Am2CrGa6 (Fm-3m) by r2SCAN → Vzz(Am) 0.00 ×10²¹ V/m², Vzz(Cr) 0.00 ×10²¹ V/m², Vzz(Ga) -0.72 ×10²¹ V/m², Ga-site field-gradient asymmetry parameter 0.00, unsigned quadrupole coupling constant (QCC) of Ga 2.98 MHz, highest pure quadrupole resonance frequency of gallium 1.49 MHz